At the DFT (PBEsol) level, LuY3O3S3 [Pm, No. 6] (remark: doubtful) shows a hole mass (harmonic mean over directions) of 0.966 m_e.